First-principles data

Within r2SCAN+D3(BJ), C$_7$H$_{10}$O$_5$ [P2$_1$, #4] (pressurized to 6 GPa) is found to have a lowest zone-center optical phonon frequency (negative if imaginary) of 64.65 1/cm.

Within HSEsol, Ti$_5$Fe$_4$Au [P4/mmm, #123] is found to have a volume per atom of 13.1 Å³/atom.

Within r2SCAN, W$_5$Mo$_7$ [P2/m, #10] (+2% isotropic strain within the (001) plane) is found to have a cell parameter a of 5.582 Å, a lattice parameter b of 4.568 Å, a lattice parameter c of 7.619 Å, a density of 13.60 g/cm^3, an average distance from each atom to its closest neighbor of 2.700 Å and a shortest Mo–X distance (X in the first shell) of 2.698 Å.

Within r2SCAN+D3(BJ)-ATM, Zr$_2$TaC$_2$ [C2/c, #15] is found to have a density of electronic states g(E) within roughly 0.2 eV on either side of the Fermi level of 0.355 states/eV per atom.

Within rMS-RPBEl, ScRuIn5 [P4/mmm] is found to have a density of electronic states g(E) within roughly 0.2 eV on either side of the Fermi level of 0.427 states/eV per atom.

Cd$_2$Sn$_2$SiO$_8$ [C2/m, #12] (pressurized to 5 GPa) was studied in r2SCAN, where its calculated lowest direct band-gap energy E$_{dir}$ equals 1.676 eV.

Mn$_8$Co$_{10}$NiPd [I4/mmm, #139] was studied in mBEEF, where its total magnetic moment per atom equals 1.87 Bohr magnetons per atom.

Within LDA, Pt$_3$Ni$_5$Ge$_3$Si$_5$ [Cm, #8] is found to have a volume per atom of 13.3 Å³/atom.